Calculated properties

At the DFT (r2SCAN) level, a (100)-oriented VNbB surface [I4/mmm] (4.9 Å thick film) shows a work function of 4.02 eV.

At the r2SCAN+SOC level, a (001)-oriented Ag$_{5}$Pd$_{2}$ surface [C2/c] (3.7 Å thick film) shows a work function of 4.18 eV.

At the DFT (PBEsol) level, a (100)-oriented InRh$_{2}$Pu$_{2}$ surface [P4/mbm] (3.7 Å thick film) shows a work function of 3.19 eV.

At the DFT (PBEsol) level, a (010)-oriented Al$_{2}$GaNiPd$_{2}$Hf$_{3}$ surface [Amm2] (18.2 Å thick film) shows a work function of 4.15 eV.

According to vdW-DF2, a (110)-oriented ZnNi$_{4}$ surface [I4/m] (7.8 Å thick film) has a work function of 4.42 eV.

At the HISS level, a (110)-oriented Ni$_{2}$PtFe$_{2}$Mn surface [P4mm] (3.7 Å thick film) (remark: not the ground state) shows a work function of 4.35 eV.

At the DFT (PBEsol) level, a (110)-oriented In$_{2}$CoSc$_{3}$ surface [P4/mmm] (9.0 Å thick film) shows a work function of 3.90 eV.

According to r2SCAN+rVV10, a sheet of NbFe2Te3 [P21/m] (1 layer) has a work function of 4.58 eV.

According to DFT (r2SCAN), a (001)-oriented NiRu$_{4}$ surface [Immm] (13.1 Å thick film) has a work function of 4.44 eV.

According to hybrid DFT (HSE06), a (110)-oriented Ga$_{2}$IrCr surface [Fm$\bar{3}$m] (8.5 Å thick film) has a work function of 4.87 eV.

At the DFT (PBEsol) level, a (001)-oriented Pd$_{3}$AsSe surface [C2/m] (19.2 Å thick film) shows a work function of 4.86 eV.

At the DFT (r2SCAN) level, a slab model of the (110) surface of Ag$_{5}$La$_{4}$Sr (~8 Å thick, outermost Ag replaced by Au) shows a work function of 2.83 eV.